Formula	Space group	System	Theory	Result
Tl<sub>2</sub>CS<sub>3</sub>	#15	-	r2SCAN with spin–orbit coupling	valence-band spin-splitting energy 0.00 meV; spin-splitting parameter α of the valence band 0.00 eV Å; conduction band spin-splitting energy 0.00 meV; conduction-band spin-splitting coefficient α 0.00 eV Å
NaAg2Bi3Se6	C2/m	-	r2SCAN+rVV10	computed lowest direct bandgap including spin-orbit interaction 0.90 eV
PbSbO<sub>2</sub>I	#63	-	r²SCAN	electron effective mass along [010] 0.33 m₀; electron effective mass m<sub>e</sub>* along the a direction 0.34 m₀; c-axis electron effective mass 0.43 m₀
Ta<sub>3</sub>Fe<sub>4</sub>Ga	#166	-	r²SCAN	average partial charge on tantalum by Bader partitioning 0.92 e; average partial charge on iron by Bader partitioning -0.66 e; average partial charge on gallium by Bader partitioning -0.12 e
Cs2(UO2)2(SeO4)3	P-421m	-	r²SCAN	energy above the convex hull 0.0 meV atom⁻¹; cohesion energy 4.72 eV per atom; theoretical density 5.01 g/cm^3; spin-orbit-corrected formation energy per atom -1.883 eV per atom
Na<sub>2</sub>NpI<sub>6</sub>	#148	237Np Mössbauer spectrum	r2SCAN+rVV10	Np isomer shift relative to NpAl<sub>2</sub> 1 mm/s
Gd2GaGe	Amm2	-	r²SCAN	(ρλ)_max (worst transport axis) 48.7 ×10⁻¹⁶ Ω m²; transport spin polarization 54 %
FeMo<sub>2</sub>Te<sub>4</sub>	#1	-	r2SCAN+rVV10	computed bandgap 0.00 eV
Ag<sub>2</sub>Cu<sub>2</sub>F<sub>7</sub>	#227	-	r²SCAN	normalized volume derivative of the magnetic moment, (V/M)(dM/dV) 0.01; bulk modulus B 98.4 GPa
TiNbMo	#107	-	r²SCAN	average Bader volume of Ti 11.6 Å3; average Bader volume of Nb 18.1 Å3; average Bader volume of Mo 20.4 Å3
FrLiPbS<sub>2</sub>	#12	-	r2SCAN+rVV10	average electron effective mass 0.49 m₀
weberite-type La<sub>3</sub>TaO<sub>7</sub>	-	-	r2SCAN with spin–orbit coupling	valence-band spin-splitting energy 0.00 meV; spin-splitting parameter α of the valence band 0.00 eV Å; conduction band spin-splitting energy 0.00 meV; conduction-band spin-splitting coefficient α 0.00 eV Å